First-principles data

ZrTi2Co2 (Cmc2_1, No. 36)
functional: r2SCAN meta-GGA
formation energy per atom: -0.15 eV per atom

LaMg6Zn6 (Immm)
functional: r2SCAN meta-GGA
formation energy per atom: -0.20 eV per atom

Ag6Al5 (P-1, No. 2)
functional: r2SCAN meta-GGA
formation energy per atom: 0.00 eV per atom

SrPd2SiP (I4mm, No. 107)
functional: r2SCAN meta-GGA
formation energy per atom: -0.87 eV per atom

BaAu2InSe4 (I222)
functional: r²SCAN+rVV10
formation energy per atom: -0.83 eV per atom

CsTiSe3 (P-1, No. 2)
functional: r²SCAN+rVV10
formation energy per atom: -1.31 eV per atom

YCu2Sb2O4Se2 (I4/mmm, No. 139)
functional: r²SCAN+rVV10
formation energy per atom: -1.56 eV per atom

MnAu2Zn6 (C2/m, No. 12)
functional: r2SCAN meta-GGA
formation energy per atom: -0.13 eV per atom

Ni5RuPt6 (Immm, No. 71)
functional: r2SCAN meta-GGA
formation energy per atom: -0.09 eV per atom

Cs2TcP2 (Ibam, No. 72)
functional: r²SCAN+rVV10
formation energy per atom: -0.57 eV per atom

Mg2Pd5Zn (Pbam)
functional: r2SCAN meta-GGA
formation energy per atom: -0.61 eV per atom

MnNiCu2 (I-4m2, No. 119)
functional: r2SCAN meta-GGA
formation energy per atom: -0.08 eV per atom

Hf2Cu (C2/m, No. 12)
functional: r2SCAN meta-GGA
formation energy per atom: -0.08 eV per atom

Y3CS2 (C2/m, No. 12)
functional: r2SCAN meta-GGA
formation energy per atom: -1.83 eV per atom

Fr2CuInCl6 (Fm-3m, No. 225)
functional: r²SCAN+rVV10
formation energy per atom: -1.68 eV per atom

Mn9Te8 (P1, No. 1)
functional: r²SCAN+rVV10
formation energy per atom: -0.41 eV per atom